Relaxed structures from a DFT study of these cases:
- MoO2Cl2 adsorbed on a full inhibitor layer of butanethiol (bound by BuSH + OH* → C4H9S* + H2O; 3.8 per nm²) on hydroxylated monoclinic HfO2(-111), with 2.3 terminal OH and 2.3 bridging OH per nm²
- the reaction MoO2Cl2 → MoO2Cl* + Cl* at a full inhibitor layer of butanethiol (bound by BuSH + OH* → C4H9S* + H2O; 3.8 per nm²) on hydroxylated monoclinic HfO2(-111), with 2.3 terminal OH and 2.3 bridging OH per nm²
- the reaction O-H* + MoO2Cl2 → O-MoO2Cl* + HCl at a full inhibitor layer of butanethiol (bound by BuSH + OH* → C4H9S* + H2O; 3.8 per nm²) on hydroxylated monoclinic HfO2(-111), with 2.3 terminal OH and 2.3 bridging OH per nm²
- the reaction [C4H9S]* + MoO2Cl2 → Cl* + [C4H9S]MoO2Cl at a full inhibitor layer of butanethiol (bound by BuSH + OH* → C4H9S* + H2O; 3.8 per nm²) on hydroxylated monoclinic HfO2(-111), with 2.3 terminal OH and 2.3 bridging OH per nm²
- MoO2Cl2 adsorbed on a full inhibitor layer of butanethiol (bound by BuSH + OH* → C4H9S* + H2O; 3.8 per nm²), less one molecule per cell, on hydroxylated monoclinic HfO2(-111), with 2.3 terminal OH and 2.3 bridging OH per nm²
- the reaction [C4H9S]* + MoO2Cl2 → Cl* + [C4H9S]MoO2Cl* at a full inhibitor layer of butanethiol (bound by BuSH + OH* → C4H9S* + H2O; 3.8 per nm²), less one molecule per cell, on hydroxylated monoclinic HfO2(-111), with 2.3 terminal OH and 2.3 bridging OH per nm²
- the reaction O-H* + MoO2Cl2 → O-MoO2Cl* + HCl at a full inhibitor layer of butanethiol (bound by BuSH + OH* → C4H9S* + H2O; 3.8 per nm²), less one molecule per cell, on hydroxylated monoclinic HfO2(-111), with 2.3 terminal OH and 2.3 bridging OH per nm²
- the reaction MoO2Cl2 → MoO2Cl* + Cl* at a full inhibitor layer of butanethiol (bound by BuSH + OH* → C4H9S* + H2O; 3.8 per nm²), less one molecule per cell, on hydroxylated monoclinic HfO2(-111), with 2.3 terminal OH and 2.3 bridging OH per nm²

They can include metastable forms and reference structures, such as a clean host or a free molecule. Learned potentials proposed many of the starting structures, and made any amorphous part.

A slab (C20Cl2H52Hf36MoO75S5), relaxed in r2SCAN+rVV10 with the first 45 atoms held:
191
Lattice="11.8704 0 0 -4.9449 11.0328 0 0 0 30" pbc="T T F"
H 5.751 0.775 6.004
H 0.148 4.439 6
H 6.411 8.122 6.001
O 6.536 0.742 6.556
O 0.933 4.409 6.553
O 7.196 8.091 6.554
H 7.313 2.317 6.789
H 1.708 5.995 6.787
H -3.897 9.674 6.787
O 7.827 3.063 7.194
O 2.221 6.74 7.193
O -3.384 10.418 7.194
O 10.59 0.437 7.717
O 4.985 4.115 7.717
O -0.62 7.793 7.717
O 4.18 0.523 7.891
O -1.425 4.201 7.891
O 4.84 7.878 7.891
O 1.743 1.992 8.309
Hf 9.5 2.307 8.263
O 8.008 5.67 8.308
Hf 3.895 5.984 8.263
O 2.403 9.348 8.307
Hf -1.71 9.662 8.263
Hf 6.26 0.164 8.485
O 8.253 0.694 8.528
Hf 3.756 2.563 8.468
Hf 0.655 3.841 8.484
O 2.648 4.372 8.528
Hf -1.849 6.241 8.467
Hf 6.92 7.519 8.484
O -2.957 8.05 8.527
Hf 4.416 9.918 8.467
Hf 0.508 0.409 8.787
Hf 6.774 4.087 8.787
Hf 1.168 7.764 8.787
O 5.817 2.115 9.188
O 0.213 5.793 9.187
O 6.478 9.47 9.187
O -0.555 2.245 9.378
O 5.71 5.923 9.378
O 0.105 9.6 9.378
O 8.502 3.201 9.729
O 2.897 6.879 9.728
O -2.708 10.556 9.728
O 3.714 2.791 10.433
O -1.898 6.463 10.426
O 4.361 10.121 10.431
O 6.623 0.158 10.815
O 1.029 3.849 10.795
O 7.272 7.516 10.794
O 0.2 0.299 10.951
O 6.46 3.981 10.951
O 0.861 7.652 10.951
Hf 5.491 1.99 11.309
Hf -0.102 5.652 11.273
Hf 6.16 9.332 11.273
O 4.218 0.406 11.542
O -1.39 4.094 11.525
Hf -0.274 2.303 11.571
Hf 5.989 5.971 11.608
O 4.881 7.758 11.582
Hf 0.381 9.651 11.601
O 9.632 1.672 11.703
Hf 8.52 3.508 11.73
O 4.031 5.353 11.739
Hf 2.915 7.174 11.749
O -1.582 9.033 11.714
Hf -2.691 10.867 11.737
Hf 8.361 0.112 11.99
Hf 2.783 3.772 12.002
Hf -2.851 7.468 11.975
O 1.774 1.82 12.316
O 8.018 5.491 12.307
O 2.423 9.136 12.341
O 7.253 1.973 12.532
O 1.622 5.639 12.548
O -3.977 9.309 12.527
O -1.081 6.601 12.829
O 5.18 10.242 12.84
O 4.522 2.888 12.879
O -0.234 2.683 13.574
O 0.412 10.011 13.642
O 5.998 6.325 13.686
O -2.356 10.928 13.845
O 8.878 3.595 13.861
O 3.238 7.191 13.933
O 2.475 3.718 14.107
O -3.22 7.327 14.07
O 3.019 11.026 14.061
Hf 1.462 1.71 14.434
Hf 7.79 5.354 14.445
Hf 2.13 9.059 14.461
O 0.252 0.107 14.735
Hf 7.631 1.985 14.706
O 6.502 3.789 14.698
Hf 1.968 5.642 14.719
Hf -3.535 9.346 14.704
Hf -1.102 6.875 14.766
Hf 5.2 10.577 14.765
Hf 4.523 3.2 14.915
O 0.042 5.062 14.929
O 0.909 7.463 14.918
O 5.693 1.396 15.04
O 9.723 1.49 15.028
O -1.504 8.837 15.141
Hf -1.325 3.481 15.162
Hf 4.974 7.272 15.205
O 6.416 8.752 15.165
Hf -0.706 10.899 15.18
O 3.952 9.087 15.413
O 3.229 1.707 15.496
O -2.318 5.39 15.548
O 3.953 5.293 15.617
O 0.405 2.582 16.089
H 0.972 3.154 16.628
S 6.684 5.962 16.711
S 1.168 10.103 16.757
S 8.759 2.605 17.047
O 4.941 3.414 17.045
S -2.6 10.163 16.999
H 11.223 0.262 17.316
H 7.724 8.048 17.284
S 1.789 5.325 17.356
H -0.372 8.358 17.355
H 8.74 6.65 17.631
H 1.482 1.268 17.723
C 7.728 7.056 17.733
Cl 4.038 7.387 17.682
Mo 4.159 4.774 17.843
H -0.506 5.024 17.798
C 0.519 8.769 17.837
H 1.286 7.996 17.903
C 1.37 0.241 18.061
H 6.739 9.771 18.088
H 6.975 3.718 18.203
C 6.833 10.86 18.161
C 8.027 3.559 18.42
C 0.388 4.781 18.388
H 0.435 3.698 18.524
H 8.522 4.533 18.454
H 9.091 0.005 18.779
H 1.845 0.18 19.045
H -0.459 10.219 19.085
Cl 2.983 3.15 19.158
O 5.008 5.145 19.244
C 7.326 7.136 19.195
C 0.179 9.337 19.208
H 6.353 7.627 19.287
C 11.126 0.281 19.462
H 11.097 1.377 19.49
H 2.022 10.394 19.474
H 7.196 6.134 19.61
H 0.281 6.564 19.583
H -3.321 8.879 19.555
H 4.813 9.646 19.637
C 4.783 10.739 19.617
H 7.68 1.853 19.671
C 8.196 2.818 19.736
C 0.365 5.484 19.733
H -0.429 8.598 19.745
H 9.255 2.59 19.899
H -2.538 7.363 19.931
H -1.73 5.107 20.039
C -3.496 7.895 20.002
C 1.406 9.686 20.036
H 1.315 5.304 20.246
H 2.021 8.787 20.167
H 6.812 10.997 20.301
H 9.247 0.047 20.537
C -0.79 4.982 20.591
H 6.587 3.793 20.785
H -0.676 3.904 20.755
C 7.655 3.602 20.927
H 8.138 4.586 20.965
H 5.429 0.176 21.273
C 1.045 10.278 21.391
C 7.972 8.046 21.462
H 7.035 8.603 21.549
H -1.014 6.781 21.782
C -0.877 5.706 21.927
H 7.817 7.07 21.93
H -3.138 8.578 22.037
H 0.424 9.589 21.972
H 1.937 10.495 21.981
H 7.396 1.898 22.241
C 7.891 2.872 22.242
H 8.958 2.699 22.409
H -1.715 5.34 22.524
H 0.037 5.563 22.507
H 7.507 3.439 23.093

A slab (C20H52Hf36O73S5), relaxed in r2SCAN+rVV10 with the first 45 atoms held:
186
Lattice="11.8704 0 0 -4.9449 11.0328 0 0 0 30" pbc="T T F"
H 5.751 0.775 6.004
H 0.148 4.439 6
H 6.411 8.122 6.001
O 6.536 0.742 6.556
O 0.933 4.409 6.553
O 7.196 8.091 6.554
H 7.313 2.317 6.789
H 1.708 5.995 6.787
H -3.897 9.674 6.787
O 7.827 3.063 7.194
O 2.221 6.74 7.193
O -3.384 10.418 7.194
O 10.59 0.437 7.717
O 4.985 4.115 7.717
O -0.62 7.793 7.717
O 4.18 0.523 7.891
O -1.425 4.201 7.891
O 4.84 7.878 7.891
O 1.743 1.992 8.309
Hf 9.5 2.307 8.263
O 8.008 5.67 8.308
Hf 3.895 5.984 8.263
O 2.403 9.348 8.307
Hf -1.71 9.662 8.263
Hf 6.26 0.164 8.485
O 8.253 0.694 8.528
Hf 3.756 2.563 8.468
Hf 0.655 3.841 8.484
O 2.648 4.372 8.528
Hf -1.849 6.241 8.467
Hf 6.92 7.519 8.484
O -2.957 8.05 8.527
Hf 4.416 9.918 8.467
Hf 0.508 0.409 8.787
Hf 6.774 4.087 8.787
Hf 1.168 7.764 8.787
O 5.817 2.115 9.188
O 0.213 5.793 9.187
O 6.478 9.47 9.187
O -0.555 2.245 9.378
O 5.71 5.923 9.378
O 0.105 9.6 9.378
O 8.502 3.201 9.729
O 2.897 6.879 9.728
O -2.708 10.556 9.728
O 3.717 2.787 10.431
O -1.901 6.467 10.428
O 4.364 10.132 10.437
O 6.626 0.164 10.815
O 1.014 3.839 10.781
O 7.281 7.521 10.79
O 6.466 3.973 10.949
O 0.859 7.665 10.945
O 0.194 0.293 10.952
Hf 5.499 1.982 11.292
Hf -0.106 5.654 11.276
Hf 6.157 9.33 11.281
O -1.392 4.089 11.537
O 4.222 0.413 11.555
Hf -0.279 2.294 11.576
Hf 5.999 5.968 11.563
O 4.879 7.758 11.564
Hf 0.381 9.654 11.612
O 9.627 1.661 11.717
Hf 8.525 3.5 11.74
O 4.039 5.356 11.736
Hf 2.901 7.18 11.746
O -1.58 9.039 11.726
Hf -2.694 10.872 11.74
Hf 8.36 0.099 12.01
Hf 2.751 3.798 11.977
Hf -2.845 7.469 11.986
O 1.765 1.817 12.306
O 8.034 5.477 12.317
O 2.411 9.15 12.347
O 1.623 5.642 12.501
O -3.971 9.316 12.533
O 7.244 1.962 12.555
O -1.072 6.615 12.835
O 4.526 2.911 12.86
O 5.166 10.214 12.869
O -0.253 2.662 13.58
O 6.073 6.378 13.602
O 0.418 10.022 13.664
O 8.875 3.588 13.882
O 3.199 7.23 13.898
O -2.35 10.951 13.861
O 2.416 3.695 14.052
O -3.205 7.335 14.079
O 3.04 11.001 14.106
Hf 1.46 1.725 14.444
Hf 7.804 5.366 14.465
Hf 2.137 9.047 14.488
O 0.24 0.111 14.747
Hf 7.648 1.983 14.731
Hf -3.531 9.36 14.709
Hf 4.509 3.255 14.799
O 6.511 3.804 14.768
Hf 2.005 5.626 14.777
Hf -1.088 6.875 14.781
Hf 5.191 10.539 14.805
O 0.037 5.059 14.907
O 0.916 7.46 14.966
O 5.703 1.432 15.095
O 9.73 1.47 15.086
Hf 4.994 7.204 15.053
O 6.419 8.746 15.12
Hf -1.306 3.486 15.175
O -1.504 8.85 15.172
Hf -0.698 10.926 15.19
O 4.081 5.255 15.276
O 3.257 1.767 15.505
O 3.953 8.993 15.524
O -2.332 5.401 15.57
O 0.432 2.62 16.098
H 1.026 3.258 16.554
S 6.497 6.058 16.75
S 1.185 10.136 16.774
S -2.593 10.215 17.019
S 8.727 2.632 17.064
H 11.288 0.486 17.25
S 2.055 5.165 17.287
H 7.654 8.115 17.297
H -0.298 8.353 17.334
H -0.127 6.186 17.555
H 1.578 1.364 17.748
H -0.224 4.439 17.747
H 8.523 6.681 17.836
C 7.534 7.146 17.777
H 1.371 7.986 17.833
C 0.593 8.754 17.818
C 0.379 5.321 17.998
H 6.704 9.952 17.992
C 11.783 0.001 18.102
C 1.401 0.337 18.066
H 6.882 3.793 18.098
C 7.923 3.625 18.367
H 8.414 4.6 18.4
H 9.069 0.191 18.667
H 1.829 0.223 19.067
H 5.943 7.803 19.055
H -0.472 10.055 19.146
C 6.914 7.304 19.157
C 0.255 9.239 19.22
C 11.096 0.442 19.389
H 11.061 1.538 19.426
C 0.416 5.477 19.51
H 4.781 9.803 19.485
H 1.991 10.466 19.466
C 4.749 10.896 19.501
H -1.568 6.295 19.552
H 6.701 6.316 19.577
H 7.496 1.973 19.674
C 8.026 2.931 19.716
H -0.257 8.421 19.745
H -3.827 9.064 19.682
H 0.974 6.384 19.766
H 9.073 2.687 19.928
H -1.495 4.585 19.918
H 0.971 4.641 19.948
C 1.466 9.687 20.025
C -0.989 5.54 20.098
C 7.802 8.089 20.117
H 2.171 8.852 20.116
H 11.7 0.12 20.245
H -3.112 7.569 20.232
H 9.2 0.168 20.426
H 6.41 4.002 20.65
C 7.465 3.784 20.847
H 7.981 4.752 20.857
H 5.361 0.033 21.324
H 6.202 8.806 21.393
C 1.089 10.208 21.404
C 7.149 8.269 21.48
C -0.999 5.862 21.585
H -0.546 6.838 21.776
H 6.936 7.3 21.941
H -2.015 5.883 21.987
H 0.577 9.442 21.992
H 1.968 10.525 21.968
H 7.091 2.15 22.22
C 7.613 3.109 22.204
H -0.431 5.12 22.151
H 7.792 8.829 22.162
H 8.666 2.916 22.429
H 7.207 3.723 23.009

A slab (C20H52Hf36O73S5), relaxed in r2SCAN+rVV10 with the first 45 atoms held:
186
Lattice="11.8704 0 0 -4.9449 11.0328 0 0 0 30" pbc="T T F"
H 5.751 0.775 6.004
H 0.148 4.439 6
H 6.411 8.122 6.001
O 6.536 0.742 6.556
O 0.933 4.409 6.553
O 7.196 8.091 6.554
H 7.313 2.317 6.789
H 1.708 5.995 6.787
H -3.897 9.674 6.787
O 7.827 3.063 7.194
O 2.221 6.74 7.193
O -3.384 10.418 7.194
O 10.59 0.437 7.717
O 4.985 4.115 7.717
O -0.62 7.793 7.717
O 4.18 0.523 7.891
O -1.425 4.201 7.891
O 4.84 7.878 7.891
O 1.743 1.992 8.309
Hf 9.5 2.307 8.263
O 8.008 5.67 8.308
Hf 3.895 5.984 8.263
O 2.403 9.348 8.307
Hf -1.71 9.662 8.263
Hf 6.26 0.164 8.485
O 8.253 0.694 8.528
Hf 3.756 2.563 8.468
Hf 0.655 3.841 8.484
O 2.648 4.372 8.528
Hf -1.849 6.241 8.467
Hf 6.92 7.519 8.484
O -2.957 8.05 8.527
Hf 4.416 9.918 8.467
Hf 0.508 0.409 8.787
Hf 6.774 4.087 8.787
Hf 1.168 7.764 8.787
O 5.817 2.115 9.188
O 0.213 5.793 9.187
O 6.478 9.47 9.187
O -0.555 2.245 9.378
O 5.71 5.923 9.378
O 0.105 9.6 9.378
O 8.502 3.201 9.729
O 2.897 6.879 9.728
O -2.708 10.556 9.728
O 3.715 2.784 10.432
O -1.901 6.465 10.428
O 4.365 10.132 10.439
O 6.626 0.162 10.814
O 1.016 3.838 10.779
O 7.281 7.52 10.793
O 6.467 3.975 10.947
O 0.859 7.664 10.946
O 0.195 0.293 10.951
Hf 5.5 1.98 11.293
Hf -0.107 5.653 11.276
Hf 6.154 9.332 11.287
O -1.393 4.09 11.538
O 4.222 0.413 11.561
Hf -0.278 2.293 11.569
Hf 5.999 5.966 11.563
O 4.879 7.759 11.575
Hf 0.382 9.654 11.611
O 9.628 1.664 11.716
Hf 8.521 3.499 11.74
O 4.037 5.356 11.73
Hf 2.9 7.179 11.744
O -1.581 9.037 11.724
Hf -2.693 10.868 11.739
Hf 8.363 0.102 12.014
Hf 2.753 3.797 11.978
Hf -2.845 7.466 11.987
O 1.764 1.812 12.308
O 8.036 5.475 12.323
O 2.413 9.153 12.343
O 7.242 1.962 12.547
O 1.623 5.639 12.502
O -3.968 9.316 12.535
O -1.07 6.614 12.836
O 4.531 2.919 12.863
O 5.173 10.226 12.876
O -0.249 2.676 13.57
O 6.073 6.353 13.602
O 0.411 10.01 13.663
O 8.852 3.59 13.886
O 3.19 7.23 13.891
O -2.354 10.945 13.864
O 2.41 3.686 14.051
O -3.204 7.328 14.081
O 3.043 11.001 14.11
Hf 1.459 1.727 14.442
Hf 7.799 5.365 14.474
Hf 2.136 9.047 14.481
Hf 7.64 1.974 14.744
Hf -3.533 9.356 14.706
O 0.248 0.113 14.778
Hf 4.503 3.247 14.806
O 6.508 3.807 14.827
Hf 2.004 5.624 14.775
Hf -1.087 6.872 14.782
Hf 5.194 10.545 14.823
O 0.038 5.059 14.91
Hf 4.984 7.203 15.036
O 0.916 7.458 14.973
O 5.689 1.42 15.08
O 9.747 1.488 15.052
O 6.417 8.73 15.067
Hf -1.309 3.482 15.152
O 4.076 5.25 15.243
O -1.508 8.841 15.176
Hf -0.707 10.909 15.196
O 3.247 1.755 15.512
O 3.954 8.988 15.521
O -2.331 5.389 15.57
O 0.416 2.643 16.091
H 1.012 3.297 16.527
S 1.218 10.155 16.739
S 6.445 6.11 16.788
S 8.646 2.497 17.08
S -2.589 10.187 17.053
H 6.216 9.891 17.169
H 10.705 0.586 17.32
S 2.133 5.11 17.278
H 7.815 8.053 17.337
H -0.294 5.226 17.419
H 1.279 1.279 17.476
H -0.091 8.293 17.517
H 7.106 4.139 17.939
C 7.249 7.316 17.904
H 1.639 8.073 17.855
C 0.814 8.79 17.879
C 5.962 10.693 17.877
H 5.935 1.906 18.018
H 3.854 10.161 18.021
C 1.506 0.405 18.08
C 0.528 5.211 18.146
C 7.583 3.252 18.349
H 9.002 6.194 18.373
H 6.432 7.841 18.402
H 0.208 3.128 18.603
H 0.5 6.167 18.671
C 4.721 10.299 18.669
H 2.241 0.702 18.831
C -4.696 10.934 18.776
C 6.53 2.284 18.858
C 8.147 6.616 18.912
C 0.316 4.076 19.141
H 8.236 3.564 19.167
H 4.884 9.368 19.221
H -0.265 10.035 19.242
H 7.011 1.402 19.297
H -1.748 4.618 19.348
C 0.596 9.357 19.273
H -4.472 10.02 19.334
H 9.415 0.044 19.395
H 5.097 3.792 19.399
H 7.61 5.773 19.356
H -0.032 0.653 19.524
H 3.999 1.536 19.648
H -2.833 8.455 19.611
H 1.462 9.965 19.558
H 1.204 3.975 19.775
C 5.613 2.951 19.878
C -0.923 4.312 20
C -3.251 7.536 20.037
H -0.44 7.614 19.974
H 10.24 2.275 20.112
C 0.361 8.275 20.319
H 1.26 7.653 20.409
C 4.591 1.98 20.452
H -2.429 7.04 20.562
H 6.657 8.329 20.587
H 6.217 3.378 20.688
H -0.739 5.154 20.677
C -1.341 3.082 20.791
H 5.082 1.162 20.986
C 7.525 7.855 21.05
H 3.904 2.472 21.143
H -0.524 2.715 21.418
H 9.678 3.29 21.442
H 7.176 6.94 21.535
H -0.934 9.439 21.603
C -0.013 8.854 21.675
H 7.888 8.529 21.827
H 0.771 9.517 22.049
H -0.171 8.071 22.419

A slab (C20Cl2H52Hf36MoO75S5), relaxed in r2SCAN+rVV10 with the first 45 atoms held:
191
Lattice="11.8704 0 0 -4.9449 11.0328 0 0 0 30" pbc="T T F"
H 5.751 0.775 6.004
H 0.148 4.439 6
H 6.411 8.122 6.001
O 6.536 0.742 6.556
O 0.933 4.409 6.553
O 7.196 8.091 6.554
H 7.313 2.317 6.789
H 1.708 5.995 6.787
H -3.897 9.674 6.787
O 7.827 3.063 7.194
O 2.221 6.74 7.193
O -3.384 10.418 7.194
O 10.59 0.437 7.717
O 4.985 4.115 7.717
O -0.62 7.793 7.717
O 4.18 0.523 7.891
O -1.425 4.201 7.891
O 4.84 7.878 7.891
O 1.743 1.992 8.309
Hf 9.5 2.307 8.263
O 8.008 5.67 8.308
Hf 3.895 5.984 8.263
O 2.403 9.348 8.307
Hf -1.71 9.662 8.263
Hf 6.26 0.164 8.485
O 8.253 0.694 8.528
Hf 3.756 2.563 8.468
Hf 0.655 3.841 8.484
O 2.648 4.372 8.528
Hf -1.849 6.241 8.467
Hf 6.92 7.519 8.484
O -2.957 8.05 8.527
Hf 4.416 9.918 8.467
Hf 0.508 0.409 8.787
Hf 6.774 4.087 8.787
Hf 1.168 7.764 8.787
O 5.817 2.115 9.188
O 0.213 5.793 9.187
O 6.478 9.47 9.187
O -0.555 2.245 9.378
O 5.71 5.923 9.378
O 0.105 9.6 9.378
O 8.502 3.201 9.729
O 2.897 6.879 9.728
O -2.708 10.556 9.728
O 3.717 2.788 10.437
O -1.897 6.464 10.428
O 4.363 10.128 10.434
O 6.62 0.164 10.815
O 1.027 3.849 10.792
O 7.277 7.521 10.797
O 0.195 0.292 10.95
O 0.861 7.657 10.948
O 6.46 3.979 10.952
Hf 5.49 1.989 11.315
Hf -0.107 5.651 11.271
Hf 6.157 9.335 11.28
O -1.395 4.094 11.524
O 4.219 0.408 11.557
Hf -0.277 2.298 11.56
Hf 5.99 5.971 11.597
O 4.88 7.76 11.562
Hf 0.38 9.653 11.607
O 9.629 1.669 11.705
Hf 8.516 3.503 11.733
O 4.029 5.357 11.745
Hf 2.914 7.191 11.738
O -1.583 9.031 11.715
Hf -2.691 10.862 11.739
Hf 8.36 0.111 12
Hf 2.781 3.771 11.996
Hf -2.848 7.465 11.981
O 1.768 1.807 12.302
O 8.022 5.486 12.308
O 2.413 9.152 12.335
O 7.244 1.967 12.537
O 1.627 5.646 12.532
O -3.973 9.309 12.54
O -1.066 6.607 12.837
O 4.526 2.9 12.903
O 5.171 10.228 12.857
O -0.234 2.696 13.552
O 6.021 6.348 13.658
O 0.403 9.994 13.657
O 8.851 3.591 13.864
O 3.223 7.243 13.895
O -2.351 10.928 13.854
O 2.422 3.687 14.077
O -3.211 7.324 14.07
O 3.016 11.014 14.08
Hf 1.461 1.709 14.425
Hf 7.795 5.358 14.449
Hf 2.137 9.063 14.47
O 0.25 0.095 14.734
Hf 7.619 1.975 14.728
Hf 1.997 5.65 14.66
Hf -3.536 9.344 14.705
O 6.499 3.799 14.767
Hf -1.089 6.87 14.779
Hf 5.2 10.565 14.79
Hf 4.507 3.239 14.921
O 0.055 5.057 14.946
O 9.732 1.494 14.994
O 0.928 7.451 14.974
O 5.685 1.405 15.089
Hf -1.32 3.473 15.126
O 6.422 8.728 15.143
Hf 4.967 7.229 15.167
O -1.523 8.824 15.179
Hf -0.709 10.904 15.199
O 3.987 5.281 15.373
O 3.222 1.729 15.502
O -2.312 5.377 15.532
O 3.958 9.057 15.456
O 0.344 2.531 16.069
H 0.934 3.125 16.579
S 6.669 5.993 16.732
S 1.191 10.115 16.757
S -2.521 10.228 17.042
S 8.692 2.471 17.055
H 7.956 7.996 17.125
O 4.768 3.498 17.246
S 1.918 4.846 17.186
H 6.422 9.969 17.307
H 10.9 0.649 17.452
H 1.495 1.367 17.552
H 1.317 7.868 17.608
Cl 3.847 7.246 17.711
H -0.256 5.482 17.83
C 7.537 7.219 17.763
H -0.31 8.564 17.821
H -2.451 6.228 17.937
C 0.763 8.756 17.91
C 6.185 10.77 18.021
C 1.72 0.478 18.133
H 7.127 3.922 18.203
Mo 4.138 4.796 18.215
H 4.087 10.241 18.232
C 0.584 5.078 18.406
H 6.767 7.688 18.379
H -0.323 3.117 18.497
C 7.792 3.118 18.504
H 6.196 1.68 18.6
C 8.63 6.583 18.609
H 2.522 0.731 18.831
C 0.488 -0.001 18.887
C 4.977 10.364 18.853
H 8.23 5.7 19.109
H 0.916 5.859 19.087
C 7.045 1.996 19.214
H 8.551 3.54 19.167
C 0.184 3.822 19.166
H -2.415 8.489 19.196
H 7.698 1.121 19.296
C 1.142 9.195 19.322
H 2.124 9.679 19.29
H 5.154 9.419 19.375
H 1.079 3.322 19.545
O 3.352 4.023 19.483
H -4.214 10.128 19.456
H 9.701 0.093 19.605
H 0.231 0.767 19.627
C -2.669 7.533 19.663
H 0.436 9.963 19.654
Cl 5.576 5.744 19.819
H -1.601 4.734 19.952
H -1.727 7.109 20.023
H 1.972 7.348 20.024
C -0.739 4.174 20.331
C 1.201 8.061 20.338
H 10.108 2.267 20.415
H 0.249 7.52 20.352
H 5.919 3.277 20.537
C 6.575 2.408 20.606
H 7.308 8.148 20.56
H 4.956 0.984 20.793
C 8.279 7.747 20.856
H -0.212 4.848 21.016
C -1.216 2.94 21.081
H 7.443 2.733 21.193
C 5.853 1.288 21.338
H 6.492 0.409 21.441
H 8.091 6.805 21.376
H -0.373 2.384 21.498
H -3.151 8.445 21.571
C 1.524 8.551 21.743
H 2.476 9.087 21.755
H 9.989 3.206 21.904
H 0.753 9.232 22.109
H 5.544 1.599 22.338
H 1.601 7.72 22.445
